Calculated properties

According to r²SCAN+rVV10, the reaction Cl* + H* → HCl(g) (recombinative desorption) at neighbouring atoms of two dimers in one row (Si-Cl and Si-H) on H-precovered Si(001)-(2×1), reaction site excepted, with one As atom as the nearest non-bonded top-layer neighbour of like type (no H on As, 2.36 nm² cell) has a zero-point correction to the activation barrier of -0.08 eV and a zero-point correction to the reaction energy (to the separated products) of -0.08 eV.

At the r²SCAN+rVV10 level, the etch step (*O)2SiF2 + HCl(g) → (*O)SiClF2 + *OH (HCl breaking the Si-O back bond) on amorphous SiO2 slab with an areal density of 4.1 OH per nm² (at a site where one Si atom starts bonded to F at 1.58, F at 1.58, O at 1.59, O at 1.61 Å, 1.45 nm² cell) (remark: one patch of a glass that a learned potential made; one site of one small amorphous model; the reference surface relaxed to a lower form; the surface is metastable, as it has a lower form) shows a zero-point correction to the activation barrier (from the adsorbed state) of 0.02 eV, a zero-point correction to the transition-state energy (relative to the separated reactants) of 0.07 eV, a zero-point correction to the adsorption energy before reaction of 0.05 eV and a zero-point correction to the reaction energy (from the separated reactants to the product) of 0.12 eV.

According to r²SCAN+rVV10, the reaction AsH2C(CH3)3(g) → AsHC(CH3)3* + H* (dissociative adsorption) at two neighbouring rebonded atoms at a step's foot (bare Si and bare Si) on clean Si(001)-(2×1) surface with rebonded SB step edges (4.73 nm² cell) (remark: other bonds change too; the steps were kept buckled, though a level form with spins is lower in some methods) has a zero-point correction to the activation barrier (from the adsorbed state) of -0.09 eV and a zero-point correction to the adsorption energy before reaction of 0.04 eV.

According to r²SCAN+rVV10, the reaction GeCl4(g) → GeCl3* + Cl* (dissociative adsorption; GeCl3 goes to the Si atom and Cl to the Ge atom) at neighbouring atoms of two dimers in one row (bare Si and bare Ge) on otherwise H-terminated Si(001)-(2×1) (2.36 nm² cell) has a zero-point correction to the activation barrier (from the adsorbed state) of -0.01 eV, a zero-point correction to the transition-state energy (relative to the separated reactants) of 0.00 eV, a zero-point correction to the adsorption energy before reaction of 0.01 eV and a zero-point correction to the reaction energy (from the separated reactants to the product) of 0.03 eV.

According to r²SCAN+rVV10, the etch step *AlF2 + HCl(g) → *AlF2-Cl + H (on 1 O) (HCl splitting its H-Cl bond) on amorphous Al2O3 with a surface F coverage of 7.2 nm⁻² (at a site with one Al that starts bonded to F at 1.65, F at 1.72, O at 1.79 and O at 1.82 Å, 1.11 nm² cell) (remark: one patch of a glass that a learned potential made; one site of one small amorphous model; the surface is metastable, as it has a lower form) has a zero-point correction to the activation barrier (from the adsorbed state) of -0.02 eV, a zero-point correction to the transition-state energy (relative to the separated reactants) of 0.04 eV, a zero-point correction to the adsorption energy before reaction of 0.06 eV and a zero-point correction to the reaction energy (from the separated reactants to the product) of 0.15 eV.

At the r²SCAN+rVV10 level, the etch step *NH + HBr(g) → Br (on 1 Al) + *NH-H (HBr splitting its H-Br bond) on AlN(10-10), with one F on each top Al and one H on each top N (0.93 nm² cell) shows a zero-point correction to the activation barrier (from the adsorbed state) of 0.00 eV, a zero-point correction to the transition-state energy (relative to the separated reactants) of 0.03 eV, a zero-point correction to the adsorption energy before reaction of 0.03 eV and a zero-point correction to the reaction energy (from the separated reactants to the product) of 0.14 eV.

At the r²SCAN+rVV10 level, the reaction O-H* + SiMe3(NC4H8) → O-SiMe3* + pyrrolidine (first ligand exchange) on hydroxylated (-111) surface of monoclinic HfO2, bearing 2.3 terminal and 2.3 bridging OH groups per square nanometre (1.31 nm² cell) shows a zero-point correction to the activation barrier (from the adsorbed state) of 0.03 eV, a zero-point correction to the transition-state energy (relative to the separated reactants) of 0.02 eV, a zero-point correction to the adsorption energy before reaction of -0.01 eV and a zero-point correction to the reaction energy (from the separated reactants to the separated products) of 0.05 eV.

At the r²SCAN+rVV10 level, the etch step (*N)2(*NH)SiF + HF(g) → (*N)(*NH)SiF2 + *NH (HF breaking the Si-N back bond (to *N), with a neighbouring group of the surface as the proton's relay) on β-Si3N4(0001) surface with 6.0 NH2 and 6.0 NH groups per nm² (1.50 nm² cell) shows a zero-point correction to the activation barrier (from the adsorbed state) of -0.04 eV, a zero-point correction to the transition-state energy (relative to the separated reactants) of 0.01 eV, a zero-point correction to the adsorption energy before reaction of 0.05 eV and a zero-point correction to the reaction energy (from the separated reactants to the product) of 0.12 eV.

According to r²SCAN+rVV10, the ligand transfer F* + SiBr4 → Br* + SiFBr3, which hands Br to the added Al atom (originally bonded to 5 F) on α-AlF3(01-12) with an added AlF3 monomer (1.92 nm² cell) has a zero-point correction to the activation barrier (from the adsorbed state) of -0.02 eV, a zero-point correction to the transition-state energy (relative to the separated reactants) of -0.01 eV and a zero-point correction to the adsorption energy before reaction of 0.01 eV.

According to r²SCAN+rVV10, the reaction H(g) + F* → HF(g) (abstraction by a radical) at a surface Si atom on otherwise H-covered 4H-SiC(0001) (a neighbouring Si bears H, 0.98 nm² cell) has a zero-point correction to the activation barrier (from the adsorbed state) of 0.01 eV, a zero-point correction to the transition-state energy (relative to the separated reactants) of 0.03 eV, a zero-point correction to the adsorption energy before reaction of 0.02 eV and a zero-point correction to the reaction energy (from the separated reactants to the separated products) of 0.16 eV.

At the r²SCAN+rVV10 level, the reaction Sn (second layer) + Si (top layer) → Sn (top layer) + Si (second layer) (direct exchange between the top two layers; the two bonded atoms swap places directly, with no adatom or vacancy to help) on H-covered Si(001)-2×1, strained by +1.5% in its plane (2.44 nm² cell) shows a zero-point correction to the activation barrier of -0.09 eV and a zero-point correction to the reaction energy of -0.03 eV.

According to r²SCAN+rVV10, the reaction Ge2H6(g) + H* → GeH3* + GeH4(g) (exchange with a surface group; the molecule's Ge atom gives one of its own H atoms to the leaving group, and takes the surface's) at a surface Ge atom on (111) face of germanium capped with hydrogen atoms (1.25 nm² cell) (remark: the saddle covers only part of the step) has a zero-point correction to the activation barrier (from the adsorbed state) of -0.08 eV and a zero-point correction to the transition-state energy (relative to the separated reactants) of -0.07 eV.

According to r²SCAN+rVV10, the ligand transfer F* + HBr → Br* + HF, which hands Br to a top Ga atom (originally bonded to 3 F and 2 O) on fluorine-passivated β-Ga2O3(010) with 11.6 fluorine atoms per nm² (1.37 nm² cell) (remark: the surface is metastable, as it has a lower form) has a zero-point correction to the activation barrier (from the adsorbed state) of -0.01 eV, a zero-point correction to the transition-state energy (relative to the separated reactants) of 0.05 eV, a zero-point correction to the adsorption energy before reaction of 0.06 eV and a zero-point correction to the reaction energy (from the separated reactants to the separated products) of 0.06 eV.

At the r²SCAN+rVV10 level, the reaction Si2H6(g) → SiH3* + SiH3* (dissociative adsorption; SiH3 goes to the Si atom and SiH3 to the Ge atom) at the two atoms of one dimer (bare Si and bare Ge) on otherwise hydrogen-covered Si0.75Ge0.25(001)-(2×1) surface, epitaxially strained to the Si lattice parameter (−1.0%) (2.36 nm² cell) (remark: one random arrangement of the alloy) shows a zero-point correction to the activation barrier (from the adsorbed state) of -0.06 eV, a zero-point correction to the transition-state energy (relative to the separated reactants) of -0.03 eV, a zero-point correction to the adsorption energy before reaction of 0.03 eV and a zero-point correction to the reaction energy (from the separated reactants to the product) of 0.04 eV.

At the r²SCAN+rVV10 level, the etch step *GaF2 + HF(g) → *GaF2-F + H (on 1 O) (HF splitting its H-F bond; once the site has reacted with 2 HF) on bare amorphous InGaZnO4 (1.16 nm² cell) (remark: one patch of a glass that a learned potential made) shows a zero-point correction to the activation barrier (from the adsorbed state) of -0.07 eV, a zero-point correction to the transition-state energy (relative to the separated reactants) of 0.03 eV and a zero-point correction to the adsorption energy before reaction of 0.09 eV.

According to r²SCAN+rVV10, the ligand transfer F* + HCl → Cl* + HF, which hands Cl to the added Zr atom (originally bonded to 6 F) on β-ZrF4(100) + 1 ZrF4 unit (1.54 nm² cell) (remark: the saddle may be that of another motion) has a zero-point correction to the activation barrier (from the adsorbed state) of -0.02 eV and a zero-point correction to the transition-state energy (relative to the separated reactants) of 0.05 eV.